DFT results

* intermetallic LaTi2Ir2 (space group I4/mmm), oxygen interstitial (O(i)): DFT (r2SCAN) single-atom oxygen binding energy in the host 3.41 eV, partial atomic volume of a single added O atom 4.3 Å³, ΔM_tot of the cell on adding one O atom 0.00 μ_B
* Hg7Cd8OsTe8S8 (space group P1): r²SCAN+rVV10 density ρ 6.74 g/cm^3, formation energy with respect to competing phases 159 meV per atom, cohesive energy per atom 2.47 eV atom⁻¹
* titanium tungsten selenide TiW17Se36 (space group P-6m2): r²SCAN+rVV10 (remark: the magnetic order is undecided) net spin moment 0.02 Bohr magnetons per atom
* Ca2AuSi2 (space group C2/m): DFT (r2SCAN) density ρ 4.96 g/cm^3, formation energy with respect to competing phases 18 meV per atom, cohesive energy per atom 4.07 eV atom⁻¹, N(EF) 0.32 per eV per atom
* Ba4AlSi3 (space group Pmm2): DFT (r2SCAN) mean atomic volume 33.2 Å^3/atom
* cubic InP (space group F-43m), non-spin-polarized: DFT (r2SCAN) formation energy -0.38 eV atom⁻¹; vs measured: InP (cubic, F-43m): formation enthalpy = -85 kJ/mol
* copper scandium rhodium oxide Cu18Sc17RhO36 (space group P-3m1): r²SCANh net spin moment 0.00 Bohr magnetons per atom
* intermetallic TcFe14Co (space group Cmmm): DFT (r2SCAN) modulus of rigidity (G) 70 GPa, Young's modulus (Y) 183 GPa